- CrAg5 [C2/m]: LAK net moment 0.00 μB per atom
- W2Fe3Si [P6_3/mmc], two-up, one-down spin sequence: rMS-RPBEl net moment 0.16 μB per atom
- Co3Ir2Si5 [P4/mmm]: r2SCAN net moment 0.25 μB per atom
- GdCdAsO [P4/nmm]: r2SCANh net moment 1.75 μB per atom
- Ba4HfSn2RuO12 [R-3m]: mBJ net moment 0.10 μB per atom
- NiSbO4 [I41md]: r2SCAN net moment 0.17 μB per atom
- PuGe2 [C2/c], +2.25% axial strain along [001] at fixed cross-section: PBEsol net moment 0.00 μB per atom
- Mg2CuAs2O8 [P-1]: WC net moment 0.08 μB per atom